DFT results

[PBEsol on HSE06 geometries] 4H-SiC, substitutional Tc on the Si site, 4H polytype, charge +1, spin 1, on the quasi-cubic site of Si, about C3v symmetry, nucleus: Si with 4 C at 1.88 to 1.90 Å, 3.15 Å from the atom with the most spin, mean of 9 alike (remark: the isotropic part lacks core polarization): A_iso(²⁹Si) = -21.3 MHz, anisotropic HF interaction constant b for ²⁹Si (defined by A∥ = a + 2b) = -2.12 MHz
[PBEsol on HSE06 geometries] beta-Si₃N₄, Ti–P complex (Ti_{Si}–P_{Si}), charge 0, spin 1/2, about C1 symmetry, nucleus: Si with 4 N at 1.73 to 1.74 Å, 4.59 Å from the atom with the most spin (remark: the isotropic part lacks core polarization): A_iso(²⁹Si) = -22.0 MHz, anisotropic HF interaction constant b for ²⁹Si (defined by A∥ = a + 2b) = -1.19 MHz
[hybrid DFT (HSE06)] Si-I, Se–B complex (Se_{Si}–B_{Si}), charge 0, spin 1/2, about Cs symmetry, nucleus: Si with 4 Si at 2.36 to 2.37 Å, 8.09 Å from the atom with the most spin (remark: probably depends on the cell's size; the isotropic part lacks core polarization): A_iso(²⁹Si) = -14.1 MHz, anisotropic HF interaction constant b for ²⁹Si (defined by A∥ = a + 2b) = -0.34 MHz
[hybrid DFT (HSE06)] HfSiO₄ (#141), N–N complex (N_{O}–N_{O}), charge -1, spin 1/2, about C1 symmetry, nucleus: Si with 3 O at 1.62 to 1.63 Å and 1 N at 1.70 Å, 1.7 Å from the atom with the most spin (remark: this charge is never the stable one; the isotropic part lacks core polarization): A_iso(²⁹Si) = 31.2 MHz, anisotropic HF interaction constant b for ²⁹Si (defined by A∥ = a + 2b) = 1.08 MHz